Formula	System	Method	Remark	Result
Ru(0001), with a quarter layer of O in hcp hollows (2×2)	C atom (bonded to 3 H and C; one of 2 alike) of intact adsorbed tricarbonyl(2,3-dimethylbutadiene)ruthenium, coverage 0.99 per nm²	RPBE ΔSCF on r²SCAN+rVV10 geometries	its lab check passed, but had no case like this; at best metastable, as a reacted form is lower; the hole is probably overscreened in this small cell	BE(C 1s) relative to the Fermi edge with single-line experimental calibration 285.00 eV
hydroxylated α-Al₂O₃(0001) slab carrying 15.3 bridging OH groups per square nanometer of surface	C atom (in C4H10AlO; bonded to 3 H and C; one of 2 alike) of the adsorbed product of the step O-H* + AlMe2(OiPr) → O-AlMe(OiPr)* + CH4, 0.73 nm⁻² coverage	r²SCAN ΔSCF on r²SCAN+rVV10 geometries	its lab check passed, but had no case like this; the product may have lower forms	C 1s binding energy (referenced to the vacuum level of the adsorbate-free surface, calibrated to one measured line) 288.99 eV
O-covered Ir(111) (0.25 ML, fcc sites, 2×2)	C atom (in C2H5; bonded to 3 H and C) of reacted AlEt3 (split into C4H10Al (on Ir and O) and C2H5 (on O)), 0.98 nm⁻² coverage	r²SCAN ΔSCF on r²SCAN+rVV10 geometries	its lab check passed, but had no case like this; other products may be lower	BE(C 1s) relative to the Fermi edge with single-line experimental calibration 284.05 eV
gaseous bis(hexafluoroacetylacetonato)palladium (Pd(hfac)2)	C atom (bonded to 3 F and C; one of 4 alike), isolated-molecule calculation	PBEsol ΔSCF on r²SCAN+rVV10 geometries	its lab check passed, but lacked some of these elements	C 1s binding energy (referenced to the vacuum level, calibrated to one measured line) 298.42 eV; C 1s BE shift from C with 4 bonded H neighbors in CH₄ vapor 7.58 eV
gaseous 1-methylcyclopentadiene (MeCpH)	C atom (bonded to 3 H and C), isolated-molecule calculation	r²SCAN ΔSCF on r²SCAN+rVV10 geometries	-	C 1s binding energy (referenced to the vacuum level, calibrated to one measured line) 290.71 eV; C 1s BE shift from C with 4 bonded H neighbors in CH₄ vapor -0.13 eV; ΔBE_initial(C 1s) vs. C bonded to 4 H in CH₄(g) 0.50 eV; screening contribution to the C 1s binding energy shift with respect to C bound to 4 H atoms in gaseous CH₄ -0.63 eV
bare C54-TiSi2(001)	C atom (bonded to H and 2 C, and to Ti of the surface; one of 4 alike) of intact adsorbed CoCp2, coverage 0.64 per nm²	PBEsol ΔSCF on r²SCAN+rVV10 geometries	its lab check passed, but had no case like this; the thin slab distorts; the surface is metastable, as it has a lower form; partly dissociated, with a bond stretched by over 18%	BE(C 1s) relative to the Fermi edge with single-line experimental calibration 284.44 eV
bare (110)-oriented molybdenum surface	C atom (bonded to H, N and C, and to Mo of the surface; one of 2 alike) of intact adsorbed 1,3-dimethylimidazol-2-ylidene, 0.89 nm⁻² coverage	r²SCAN ΔSCF on r²SCAN+rVV10 geometries	its lab check passed, but had no case like this	BE(C 1s) relative to the Fermi edge with single-line experimental calibration 285.13 eV
a-SiO₂ with CH₃ bonded to surface Si at 4.1 groups/nm²	C atom (in a molecule with no bond to the surface; bonded to H, C and N; 0.6 Å below the adsorbate-free surface's top heavy atom) of intact adsorbed imidazole, 0.69 nm⁻² coverage	r²SCAN ΔSCF on r²SCAN+rVV10 geometries	its lab check passed, but had no case like this; one small patch, and a learned potential made the glass	C 1s binding energy (referenced to the vacuum level of the adsorbate-free surface, calibrated to one measured line) 289.56 eV
bare (110)-oriented tungsten surface	C atom (bonded to 3 H and N; one of 6 alike) of intact adsorbed HfCp(NMe2)3, 0.88 nm⁻² coverage	PBEsol ΔSCF on r²SCAN+rVV10 geometries	its lab check passed, but had no case like this	BE(C 1s) relative to the Fermi edge with single-line experimental calibration 285.47 eV
hydroxyl-covered monoclinic HfO₂(1̄11) with OH densities of 2.3 nm⁻² (terminal) and 2.3 nm⁻² (bridging)	C atom (in C9H17HfN2O3; bonded to 3 H and N; one of 4 alike) of the adsorbed product of the step O-Hf(C5H5)(NMe2)2* + O3 → O-Hf(NMe2)2(C5H5O3)* (earlier: HfCp(NMe2)3 binds at O-H and loses NMe2 as HNMe2), 0.76 nm⁻² coverage	r²SCAN ΔSCF on r²SCAN+rVV10 geometries	its lab check passed, but had no case like this; the product may have lower forms	C 1s binding energy (referenced to the vacuum level of the adsorbate-free surface, calibrated to one measured line) 290.06 eV
gaseous 1-isopropylcyclopentadiene (iPrCpH)	C atom (bonded to H and 2 C; C-C 1.35 to 1.50 Å), isolated molecule	r²SCAN ΔSCF on r²SCAN+rVV10 geometries	-	C 1s binding energy (referenced to the vacuum level, calibrated to one measured line) 289.63 eV; C 1s BE shift from C with 4 bonded H neighbors in CH₄ vapor -1.21 eV; ΔBE_initial(C 1s) vs. C bonded to 4 H in CH₄(g) 0.35 eV; screening contribution to the C 1s binding energy shift with respect to C bound to 4 H atoms in gaseous CH₄ -1.56 eV
Si₀.₅Ge₀.₅(100)-(2×1) slab whose dimer atoms each carry one H	C atom (in C2H5Zn; bonded to 2 H, C and Zn) of reacted ZnEt2 (split into C2H5Zn (on Ge) and C2H5 (on Si)), 0.82 nm⁻² coverage	HSE06 ΔSCF on r²SCAN+rVV10 geometries	its lab check passed, but had no case like this; one random arrangement of the alloy; other products may be lower; a charge-transfer final state, so the main line may lie higher	C 1s binding energy (referenced to the vacuum level of the adsorbate-free surface, calibrated to one measured line) 288.59 eV
bare wurtzite ZnO(10-10)	C atom (in C2H6N; bonded to 3 H and N; one of 4 alike) of the adsorbed product of the step Hf(NMe2)3* → Hf(NMe2)2* + NMe2* (earlier: Hf(NMe2)4 dissociates at its bond to NMe2), coverage 0.75 per nm²	HSE06 ΔSCF on r²SCAN+rVV10 geometries	its lab check passed, but had no case like this; the product may have lower forms	C 1s binding energy (referenced to the vacuum level of the adsorbate-free surface, calibrated to one measured line) 290.70 eV
gaseous triphenylbismuth (BiPh3)	C atom (bonded to H and 2 C; the 3rd highest in binding energy of 3 such; one of 6 alike), isolated-molecule calculation	RPBE ΔSCF on r²SCAN+rVV10 geometries	its lab check passed, but lacked some of these elements	C 1s binding energy (referenced to the vacuum level, calibrated to one measured line) 289.59 eV; C 1s BE shift from C with 4 bonded H neighbors in CH₄ vapor -1.25 eV
gaseous (bis(trimethylsilyl)amido)diethylindium (InEt2(hmds))	C atom (bonded to 3 H and Si; C-Si 1.89 Å; one of 2 alike), isolated-molecule calculation	HSE06 ΔSCF on r²SCAN+rVV10 geometries	its lab check passed, but lacked some of these elements	C 1s binding energy (referenced to the vacuum level, calibrated to one measured line) 289.67 eV; C 1s BE shift from C with 4 bonded H neighbors in CH₄ vapor -1.17 eV
clean RuAl(110) slab	C atom (bonded to F and 2 C, and to Ru of the surface; one of 2 alike) of intact adsorbed hexafluorobutadiene, 1.00 nm⁻² coverage	PBEsol ΔSCF on r²SCAN+rVV10 geometries	its lab check passed, but had no case like this; at best metastable, as a reacted form is lower	BE(C 1s) relative to the Fermi edge with single-line experimental calibration 286.12 eV
bare Rh(111)	C atom (bonded to H and 2 C, and to 2 Rh of the surface) of intact adsorbed Ru(EtCp)2, coverage 1.01 per nm²	PBEsol ΔSCF on r²SCAN+rVV10 geometries	its lab check passed, but had no case like this; partly dissociated, with a bond stretched by over 18%	BE(C 1s) relative to the Fermi edge with single-line experimental calibration 284.55 eV
gaseous acetylacetone (enol) (Hacac)	C atom (bonded to H and 2 C), isolated molecule	r²SCAN ΔSCF on r²SCAN+rVV10 geometries	-	C 1s binding energy (referenced to the vacuum level, calibrated to one measured line) 290.14 eV; C 1s BE shift from C with 4 bonded H neighbors in CH₄ vapor -0.70 eV; ΔBE_initial(C 1s) vs. C bonded to 4 H in CH₄(g) 0.50 eV; screening contribution to the C 1s binding energy shift with respect to C bound to 4 H atoms in gaseous CH₄ -1.20 eV
NH₂/NH-terminated a-Si₃N₄ (4.3 NH₂ nm⁻², 4.3 NH nm⁻²)	C atom (in C9H10O2Ru; bonded to O and Ru, and to N of the surface) of reacted RuCpEt(CO)2 (inserted into a surface Si-N bond), 0.86 nm⁻² coverage	HSE06 ΔSCF on r²SCAN+rVV10 geometries	its lab check passed, but had no case like this; one small patch, and a learned potential made the glass; the surface is metastable, as it has a lower form; other products may be lower	C 1s binding energy (referenced to the vacuum level of the adsorbate-free surface, calibrated to one measured line) 290.71 eV
bare Si(100), with buckled dimers (p(2×2))	C atom (bonded to 2 H, O and C) of intact adsorbed EtOH, coverage 0.85 per nm²	HSE06 ΔSCF on r²SCAN+rVV10 geometries	less sure, as electrons probably drifted into a level that the hole pulls down	C 1s binding energy (referenced to the vacuum level of the adsorbate-free surface, calibrated to one measured line) 292.40 eV
bare (0001)-oriented cobalt surface	C atom (bonded to F and 2 C, and to 2 Co of the surface) of intact adsorbed hexafluorobutadiene, 1.19 nm⁻² coverage	r²SCAN ΔSCF on r²SCAN+rVV10 geometries	its lab check passed, but had no case like this	BE(C 1s) relative to the Fermi edge with single-line experimental calibration 286.40 eV
gaseous 1,2,4-triazole	C atom (bonded to H and 2 N; C-N 1.32 to 1.36 Å), isolated-molecule calculation	RPBE ΔSCF on r²SCAN+rVV10 geometries	-	C 1s binding energy (referenced to the vacuum level, calibrated to one measured line) 291.97 eV; C 1s BE shift from C with 4 bonded H neighbors in CH₄ vapor 1.13 eV
clean NiSi(010) slab (Miller indices referred to the Pnma cell with b shortest)	C atom (bonded to 3 F and C) of intact adsorbed CF3COOH, 0.89 nm⁻² coverage	RPBE ΔSCF on r²SCAN+rVV10 geometries	its lab check passed, but had no case like this; the thin slab distorts; the surface is metastable, as it has a lower form; at best metastable, as a reacted form is lower	BE(C 1s) relative to the Fermi edge with single-line experimental calibration 291.50 eV
clean TiN(100) slab	C atom (bonded to H and 2 N; C-N 1.32 to 1.34 Å) of intact adsorbed 1,2,4-triazole, 0.86 nm⁻² coverage	RPBE ΔSCF on r²SCAN+rVV10 geometries	its lab check passed, but had no case like this; a charge-transfer final state, so the main line may lie higher	BE(C 1s) relative to the Fermi edge with single-line experimental calibration 286.60 eV